Calculated properties

## monoclinic GaTeCl in P2₁/m
r2SCAN+D3(BJ) results
mean bond length between the Te site and its 3 nearest neighbours: 2.660 Å